{"compound": "one additional O atom incorporated in an amorphous Ti35Si22N43 matrix", "system": "in one cell, at the most stable site, with nearby atoms Si 1.67, Si 1.70, Ti 2.27 Å away", "method": "r²SCAN", "remark": "a most stable site has a host atom moved to another place, and a lower one may have been missed; a learned potential made the glass", "vibrational frequency ν_min of O (lowest of 3 modes, fixed host) [cm^-1]": 323, "frozen-host O vibrational frequency ν_2 (second of three in ascending order) [cm^-1]": 515, "ω_max of the three O vibrational modes in the frozen-host approximation [cm^-1]": 813}
{"compound": "pristine (111) facet of Au", "system": "ordered monolayer of the phosphonic acid C4H11O3P (R-PO(OH)2 → RPO3* + H2, R = butyl), molecular coverage 4.58 nm⁻², 1 per periodic cell", "method": "rev-vdW-DF2", "remark": "without the herringbone reconstruction", "N_gauche in the tails [per cell]": 0, "average number of bonds between adsorbate and surface, N_b [per molecule]": 3, "bond length ⟨r(O_mol–Au_surf)⟩ [angstrom]": 2.14}